Simulation summary

r2SCAN gives BaRhGa (P213) an ε$_2$^inter(3 eV) of 7.2 and an ε$_2$^inter(5 eV) of 3.7.
r2SCAN gives orthorhombic Ag$_4$LaCa (Imm2) an ε$_2$^inter(3 eV) of 6.9 and an ε$_2$^inter(5 eV) of 4.7.